## hafnium molybdenum nitride (HfMoN2) [P-3m1], -3% equibiaxial strain in (0001)
PBE results
lattice constant a: 2.872 Å
lattice constant c: 5.884 Å
density: 11.95 g/cm³
mean distance to the nearest neighbour: 2.200 Å
shortest distance from Hf to its first shell of neighbours: 2.250 Å
longest distance from Hf to its first shell of neighbours: 2.250 Å